K₃NbO(HF₂)F₅ (space group C2/c)
functional: r2SCAN
electrons per atom (filled shells, H 1s): 0.3
band centre from the valence band top (filled shells, H 1s): -5.38 eV
electrons per atom (filled shells, F 2p): 5.6
band centre from the valence band top (filled shells, F 2p): -2.09 eV

Y₄ZnAl (space group P4/mmm)
functional: r2SCAN
electrons per atom (filled shells, Y 4d): 2.2
band centre from the Fermi level (filled shells, Y 4d): -1.33 eV
electrons per atom (filled shells, Zn 3d): 9.9
band centre from the Fermi level (filled shells, Zn 3d): -7.19 eV
electrons per atom (filled shells, Al 3p): 2.3
band centre from the Fermi level (filled shells, Al 3p): -1.88 eV

KLaTi2O6 (space group C2/c)
functional: r2SCAN
electrons per atom (filled shells, Ti 3d): 2.1
band centre from the valence band top (filled shells, Ti 3d): -2.11 eV
electrons per atom (filled shells, O 2p): 4.9
band centre from the valence band top (filled shells, O 2p): -1.41 eV

NaAg₂CuCl₅ (space group Cmc2₁)
functional: r2SCAN+U+rVV10
electrons per atom (filled shells, Ag 4d): 9.9
band centre from the Fermi level (filled shells, Ag 4d): -2.10 eV
electrons per atom (filled shells, Cu 3d): 9.4
band centre from the Fermi level (filled shells, Cu 3d): -3.67 eV
electrons per atom (filled shells, Cl 3p): 5.6
band centre from the Fermi level (filled shells, Cl 3p): -2.94 eV

KDyMnSe3 (space group Cmcm)
functional: r2SCAN+rVV10
electrons per atom (filled shells, K 3p): 6.0
band centre from the valence band top (filled shells, K 3p): -13.44 eV
electrons per atom (filled shells, Dy 5d): 1.9
electrons per atom (filled shells, Mn 3d): 5.4
band centre from the valence band top (filled shells, Mn 3d): -2.53 eV
electrons per atom (filled shells, Se 4p): 4.9

KNaHgBr₄ (space group P2₁/m)
functional: r2SCAN+rVV10
electrons per atom (filled shells, K 3p): 6.0
band centre from the valence band top (filled shells, K 3p): -12.26 eV
electrons per atom (filled shells, Hg 5d): 10
band centre from the valence band top (filled shells, Hg 5d): -5.62 eV
electrons per atom (filled shells, Br 4p): 5.6
band centre from the valence band top (filled shells, Br 4p): -1.26 eV

Rb₂SrCd₂O₄ (space group C2/m)
functional: r2SCAN
electrons per atom (filled shells, Rb 4p): 6.0
band centre from the valence band top (filled shells, Rb 4p): -9.98 eV
electrons per atom (filled shells, Cd 4d): 9.9
band centre from the valence band top (filled shells, Cd 4d): -6.86 eV
electrons per atom (filled shells, O 2p): 5.3
band centre from the valence band top (filled shells, O 2p): -1.12 eV

Sc₂Co₃Si (space group R3̄m)
functional: r2SCAN
electrons per atom (filled shells, Sc 3d): 2.0
band centre from the Fermi level (filled shells, Sc 3d): -2.19 eV
electrons per atom (filled shells, Co 3d): 7.9
band centre from the Fermi level (filled shells, Co 3d): -2.26 eV
electrons per atom (filled shells, Si 3p): 3.2
band centre from the Fermi level (filled shells, Si 3p): -4.02 eV